Calculated properties

With HSE, we obtain for a (001) film of intermetallic La₃Ag₂Al₄ (with a thickness of about 8 Å, orientation given in the ordered crystal's own axes) a WF of 3.4 eV. With GGA-PBEsol, we obtain for a neutral Cu antisite on the Ni site (CuNi) in orthorhombic intermetallic Co₂NiCu₅ [Pmm2, no. 25] (32-atom host supercell) an average outward displacement of the defect's nearest neighbors of 0.010 Å and a maximum host-atom displacement Δr_max of 0.013 Å. With r²SCAN, we obtain for the (110) surface plane of tetragonal BeZnS₂ (beryllium zinc sulfide) [I-42d, no. 122] (3.6-Å-thick slab) a calculated bandgap energy of 4.3 eV. Calculations on tetragonal intermetallic Nb₂Cu [I4/mcm, no. 140] with v2-sregTM yield a density of electronic states g(E) within roughly 0.2 eV on either side of the Fermi level of 0.889 states/eV per atom. Calculations on orthorhombic TiVO₄ (titanium vanadium oxide) [Pmc2₁, no. 26] with ωB97X (remark: doubtful) yield a calculated maximum bandgap in the neighbourhood of the Fermi energy of 7.585 eV. With GGA-PBEsol, we obtain for the (11-20) surface plane of hexagonal ordered Ti₂CS₀.₅Se₀.₅ [P-6m2, no. 187] (6.4-Å-thick slab) a WF of 4.0 eV. Calculations on a neutral Sn-on-Ag antisite (site 1 of 2) in Ag2CuSnS4 [I-4] (32-atom cell) with HSE12 yield a density of electronic states g(E) within roughly 0.4 eV on either side of the Fermi level of 0.272 states/eV per atom. Calculations on Pb incorporated on the Sr sublattice (PbSr) (10-fold site) in hexagonal strontium oxychloride [P6₃mc, no. 186] (1 of 16 replaced) with PET-OMat-S (machine-learned potential) yield a substitution energy of 3.7 eV. With evGW@r2SCAN, we obtain for As incorporated on the S sublattice (AsS) (site 3 of 4) in monoclinic Ca₂GeS₄ [P2₁, no. 4] (1 of 16 replaced) a calculated maximum bandgap in the neighbourhood of the Fermi energy of 2.275 eV and a calculated ε(lowest unoccupied) − ε(highest occupied) of 2.275 eV. Calculations on Li incorporated on the Al sublattice (LiAl) (15-fold site) in triclinic Fe₃Al₂Si₃ (iron aluminum silicide) [P-1, no. 2] (1 of 8 replaced) with AK13 (remark: doubtful: the moment doesn't fit the electron count, so bands are partly filled on this k-mesh) yield a total spin magnetic moment of the cell of 1.713 Bohr magnetons and a maximum local spin moment of 1.070 Bohr magnetons. Calculations on the (10-11) surface plane of hexagonal uranium diboride [P6/mmm, no. 191] (11.0-Å-thick slab) with HISS (remark: doubtful: it includes the strain energy of another functional's geometry) yield a surface energy γ of 2.7 J m⁻². Calculations on Si substituting for Ge in Mn2Ge [P63/mmc] (1 in 12) with MACE-MPA-0 (machine-learned potential) yield a substitution energy of -0.6 eV.